| crystal | case | method | remark | result |
|---|---|---|---|---|
| clean Ge-terminated Si(001)-(2×1) | reaction Ga (adatom) + Ge (top layer) → Ga (top layer) + Ge (adatom) (an adatom's exchange into the top layer), 2.36 nm² cell | HSE06-D3(BJ)//r2SCAN+rVV10 | not checked against measurements | reaction energy ΔE 0.39 eV |
| gas-phase reaction MoOCl4 → MoCl4 + O | - | a collision-limit estimate on r2SCAN-D4//PBE0-D3(BJ) with Lindemann falloff | not checked against measurements | upper-limit log10 k (k in s⁻¹) at 300 °C with 100 Pa of N$_2$ as bath gas -26.6 |
| gas-phase dissociative ionization e⁻ + Si(vinyl)Cl → Si(vinyl) + Cl⁺ + 2 e⁻ | - | PBE0-D3(BJ)//ωB97X-D3(BJ) | not checked against measurements | thermochemical threshold at 0 K 17.43 eV |
| gas-phase reaction TaH(NMe2)4 → Ta(NMe2)3 + HNMe2 | - | CCSD(T)//PBE0-D3(BJ) | not checked against measurements | ΔH(298 K) of reaction 228.6 kJ/mol |
| initially bare Ir(100), after adsorbing 3.4 H per nm² | reaction 1/2 H2(g) → H(surface), 1.18 nm² cell | rev-vdW-DF2//r2SCAN+rVV10 | r2SCAN+rVV10 missed its lab check | cumulative average reaction energy up to this coverage, starting from zero -0.66 eV; average reaction energy from 0.9 per nm² to this coverage -0.67 eV |
| Mo(110) (clean surface) | HfCl4 adsorbed on a full inhibitor layer of butanethiol (bound by BuSH → C4H9S* + ½ H2; 5.9 per nm²), less one molecule per cell,, 1.54 nm² cell | r2SCAN+rVV10 | not checked against measurements; it binds more strongly between the inhibitors; the adsorbed precursor has a lower state, perhaps behind a barrier | molecular adsorption energy, E(surface + molecule) − E(surface) − E(molecule) -0.37 eV |
| Co_3 on F-terminated TiN(111), F filling every site of the next N layer | lowest flat-lying form | r2SCAN+rVV10 | an idealized termination | min. d(Co–Co), intracluster 2.24 Å; shortest interatomic distance to F in the surface 2.06 Å; Σq_Bader over the cluster atoms 0.86 e; net spin magnetization of the cluster by Hirshfeld partitioning 6.0 μ_B; metal–support adhesion energy of the whole cluster, with the free cluster held in its adsorbed shape (positive if bound) 0.76 eV |
| conversion of HF and SiH(OH)(PH$_2$)(SiH$_3$) to SiF(OH)(PH$_2$)(SiH$_3$) and H$_2$ in an aqueous medium | undissociated molecules at 1 mol/L in pure water, no explicit solvent | PBE0-D3(BJ)/SMD//B3LYP-D4 | checked against only a few measurements; the continuum hydrates HF too weakly | change in Gibbs energy on reaction at 25 °C -104.2 kJ/mol |